amorphous phase of In-Ga-Zn-O with 1:4:1 cation stoichiometry, Ga atom (with a share of the trapped electrons; neighbours O at 1.91, 1.92 and 1.95 Å; nearest metal Zn at 2.41 Å; 1.73 Å from the defect) at an O vacancy holding one H (charge -1; as H on metal; the missing O was bonded to 2 Ga and 1 Zn; nearest metals Zn at 1.6 Å, Ga at 1.7 Å, Ga at 1.9 Å, Ga at 3.2 Å and Ga at 3.2 Å); LAK on r²SCAN geometries (remark: such values missed their lab check; a learned potential made the glass; metals trap two of the electrons, and in HSE06 such forms are almost never as stable as charge +1); C_Q (e²qQ/h) of ⁷¹Ga: -26.8 MHz; EFG asymmetry parameter η: 0.41
amorphous In-Ga mixed oxide with a molar In-to-Ga ratio of 1:5, Ga atom (neighbours O at 1.86, 1.86 and 1.87 Å; H at 1.53 Å; nearest metal Ga at 2.94 Å; 1.53 Å from the defect) at an O vacancy holding one H (charge -1; as H on metal; the missing O was bonded to 3 Ga; nearest metals Ga at 1.8 Å, Ga at 1.8 Å, Ga at 2.0 Å, Ga at 3.3 Å and Ga at 3.6 Å); r2SCAN (remark: such values missed their lab check; a learned potential made the glass; metals trap two of the electrons, and in HSE06 such forms are almost never as stable as charge +1; the sign means little, as η is near 1); C_Q (e²qQ/h) of ⁷¹Ga: 30.9 MHz; EFG asymmetry parameter η: 0.99
amorphous Ga-Zn mixed oxide with a molar Ga-to-Zn ratio of 5:1, Ga atom (bonded to 5 O; to 4 O without the defect; 2.49 Å from the defect) at interstitial H (charge -1; as a hydroxyl; nearest metals Ga at 2.4 Å, Ga at 2.5 Å, Zn at 2.8 Å, Ga at 2.9 Å and Ga at 3.0 Å); r2SCAN (remark: such values missed their lab check; a learned potential made the glass; metals trap two of the electrons; includes a lasting rearrangement of the glass); C_Q (e²qQ/h) of ⁷¹Ga: 10.9 MHz; EFG asymmetry parameter η: 0.34
amorphous Ga-Zn oxide (Ga:Zn = 2:1), Ga atom (bonded to 4 O; 3.41 Å from the defect) at an O vacancy holding two H (charge +2; as one H on metal and a hydroxyl; the missing O was bonded to 2 Ga and 1 Zn; nearest metals Zn at 1.7 Å, Ga at 1.8 Å, Ga at 3.1 Å, Ga at 3.3 Å and Ga at 3.3 Å); LAK on r²SCAN geometries (remark: such values missed their lab check; a learned potential made the glass; includes a lasting rearrangement of the glass); C_Q (e²qQ/h) of ⁷¹Ga: 16.6 MHz